Computed values

DFT (r2SCAN) gives ZnInON (Pca21) a net magnetic moment of 0.0 μB/atom.
DFT (r2SCAN) gives NiRhSi2 (Pmc21) a net magnetic moment of 0.0 μB/atom.
DFT (r2SCAN) predicts that IrTc (P6̄m2, No. 187) has a net magnetic moment of 0.0 μB/atom.
r2SCAN+U gives Cu(IO3)2 (P21) a net magnetic moment of 0.0 μB/atom.
DFT (r2SCAN) predicts that CaBN (Cmcm, No. 63) has a net magnetic moment of 0.0 μB/atom.
DFT (r2SCAN) predicts that Zn₂K₃HF₆ (I4/mmm, No. 139) has a net magnetic moment of 0.0 μB/atom.
hybrid DFT (HSE06) gives strontium zinc tantalate (P3̄m1, No. 164) a net magnetic moment of 0.0 μB/atom.
r2SCAN+rVV10 predicts that ReZn₇Hg₂₄Se₃₂ (I4̄2m, No. 121) has a net magnetic moment of 0.0 μB/atom.
r2SCAN+rVV10 predicts that calcio-olivine (dicalcium silicate) has a net magnetic moment of 0.0 μB/atom.
DFT (r2SCAN) gives ZnPSeS2 (C2/m) a net magnetic moment of 0.0 μB/atom.
r2SCAN+rVV10 gives Zn₂CdMg₂Se₅ (I4̄m2, No. 119) a net magnetic moment of 0.0 μB/atom.
DFT (r2SCAN) gives Ta₄SrO₁₁ (P6₃22, No. 182) a net magnetic moment of 0.0 μB/atom.
DFT (r2SCAN) gives cubic Laves phase Ni₂Ca (remark: the magnetic order is undecided) a net magnetic moment of 0.1 μB/atom.
DFT (r2SCAN) predicts that Ti₈CN₇ (Fm3̄m, No. 225) has a net magnetic moment of 0.0 μB/atom.
r2SCAN+rVV10 predicts that Cu₃Pd₅ (Cmmm, No. 65) has a net magnetic moment of 0.0 μB/atom.
DFT (r2SCAN) predicts that Cu₈Hg₃Ge₄OsTe₈S₈ (Imm2, No. 44) has a net magnetic moment of 0.0 μB/atom.